First-principles data

Task: estimate the PET-OMAD-S (machine-learned potential) result for orthorhombic NbMo2Cu in Ama2.
Answer: incompressibility 200 GPa

Q: What does PET-OMAD-S (machine-learned potential) give for tetragonal Mg3Cu2Tl in P4/mmm?
A: The incompressibility is 52 GPa.